{"compound": "KIrF₆", "system": "(11-20) film, about 8 Å thick (on the ordered crystal's own axes), with Br for the outermost F", "method": "optPBE-vdW", "IP [eV]": 6.1}
{"compound": "Cs₂I₃Br", "space_group": "Cm", "method": "HSE", "Hill shear modulus [GPa]": 2.19, "E_Hill [GPa]": 5.93, "Poisson's ratio (Hill)": 0.358, "speed of sound (longitudinal, polycrystalline) [km/s]": 1.669, "polycrystalline transverse sound velocity [km/s]": 0.785, "Debye temperature derived from elastic moduli [K]": 68.48}
{"compound": "ZrCu₂Sn(10-10)", "space_group": "P6₃/mmc", "system": "3.7 Å film", "method": "r²SCAN+SOC", "DOS within ~0.2 eV of E_F [states/eV per atom]": 0.352}
{"compound": "L21 NbRu₂Al", "system": "Mn_Nb center, 1 in 8", "method": "r²SCAN", "DOS within ~0.4 eV of E_F [states/eV per atom]": 0.155, "spin polarization P close to the Fermi level [%]": 45.90, "net spin magnetisation per cell [Bohr magnetons]": 2.158, "largest local spin magnetic moment μ_spin [Bohr magnetons]": 3.204}
{"compound": "Sc₅SiSe₃S", "space_group": "Cm", "method": "MS1", "DOS within ~0.4 eV of E_F [states/eV per atom]": 0.435}
{"compound": "Ta₃NbTi₂C₆", "space_group": "P3m1", "method": "HSE", "DOS within ~0.4 eV of E_F [states/eV per atom]": 0.274}
{"compound": "6R-TaS₂", "space_group": "R3m", "system": "I_S center (site 1 of 4), 25% I", "method": "r²SCAN+rVV10", "length of lattice vector a [angstrom]": 3.411, "c lattice constant [angstrom]": 37.35, "average of the 3 shortest interatomic distances from the doping site [angstrom]": 2.852, "atomic volume change ΔΩ/Ω_0 [%]": 7.967}
{"compound": "HfNb₂Mo₃", "space_group": "P4/mmm", "system": "Ti_Nb center, 1 in 8", "method": "HSE", "DOS within ~0.4 eV of E_F [states/eV per atom]": 0.945}
{"compound": "SrMoO₄(100)", "space_group": "Cmcm", "system": "7.6 Å film", "method": "HSE12", "electron affinity [eV]": 2.6}
{"compound": "Al3PAs2", "space_group": "I-4m2", "method": "mBEEF", "optical transition energy (median) [eV]": 5.154}
{"compound": "IrCo₇", "space_group": "Fm-3m", "system": "Ir_Co⁰ center (next to 12 Co), 32-atom cell", "method": "GGA-PBEsol", "DOS within ~0.4 eV of E_F [states/eV per atom]": 1.400, "spin polarization P close to the Fermi level [%]": -26.17, "largest local spin magnetic moment μ_spin [Bohr magnetons]": 1.785}
{"compound": "CrRh₆Sn", "space_group": "P4/mmm", "method": "r²SCAN", "DOS within ~0.4 eV of E_F [states/eV per atom]": 0.866, "spin polarization P close to the Fermi level [%]": 20.48, "largest local spin magnetic moment μ_spin [Bohr magnetons]": 2.335}
{"compound": "Ta₄GaTe₄S₄", "space_group": "F-43m", "method": "MS1", "calculated E_g [eV]": 0.0}
{"compound": "SrO₄Cl₂", "system": "V_Sr⁰ center in a sheet, 28-atom cell", "method": "HSE", "remark": "doubtful: the run may have ended in a false, metastable or unconverged electronic or spin state", "electron affinity [eV]": 3.8}
{"compound": "Y₄AgAl₃", "system": "(110) film, about 10 Å thick", "method": "r²SCAN", "work function φ [eV]": 3.3}
{"compound": "Hg₅S₂Te₃", "space_group": "I-4m2", "system": "As_S center, 1 in 10", "method": "r²SCAN+D3(BJ)+SOC", "remark": "doubtful: it includes the strain energy of another functional's geometry", "substitution energy [eV]": 1.0}